{"formula": "polar o-Hf0.5Zr0.5O2 co-doped with cation-site La (6.25%) and anion-site F (3.12%)", "case": "stress-free, one quasi-random Hf15Zr15La2O62F2 cell, uniform polarization reversal with oxygen crossing the cation planes, through Pbcm", "xc": "DFT-PBEsol", "remark": "the same calculation in r2SCAN+rVV10 missed its lab check; real films switch at far lower fields", "ideal coercive field from the steepest point of the switching energy profile, forward [MV/cm]": 16.3, "intrinsic coercive field for backward switching, from the steepest slope of the energy path [MV/cm]": 15.7}
{"formula": "Ca-Ta co-doped wurtzite GaN with 25% Ca and 12.5% Ta on the cation sites", "case": "stress-free, one quasi-random Ga30Ca12Ta6N48 cell, uniform polarization reversal through the layered hexagonal structure", "xc": "DFT (LDA)", "remark": "the same calculation in r2SCAN+rVV10 missed its lab check; real films switch at far lower fields", "ideal coercive field from the steepest point of the switching energy profile, forward [MV/cm]": 18.5, "intrinsic coercive field for backward switching, from the steepest slope of the energy path [MV/cm]": 18.8}
{"formula": "wurtzite GaN with Mg on 4.17% of the cation sites and Ti on 4.17% of the cation sites", "case": "stress-free, one quasi-random Ga44Mg2Ti2N48 cell, uniform polarization reversal through the layered hexagonal structure", "xc": "DFT-r2SCAN", "remark": "the same calculation in r2SCAN+rVV10 missed its lab check; real films switch at far lower fields", "ideal coercive field from the steepest point of the switching energy profile, forward [MV/cm]": 37.1, "intrinsic coercive field for backward switching, from the steepest slope of the energy path [MV/cm]": 36.6}
{"formula": "HfO2 in the polar orthorhombic Pca2₁ phase with Al on 12.5% of the cation sublattice, layered by filling adjacent cation planes ⊥ b in turn, and charge-compensating vacancies on 3.12% of O sites", "case": "stress-free, Hf28Al4O62 cell, uniform polarization reversal through the tetragonal structure", "xc": "DFT-PBEsol", "remark": "the same calculation in r2SCAN+rVV10 missed its lab check; the tetragonal structure is distorted; real films switch at far lower fields", "ideal coercive field from the steepest point of the switching energy profile, forward [MV/cm]": 28.3, "intrinsic coercive field for backward switching, from the steepest slope of the energy path [MV/cm]": 14.2}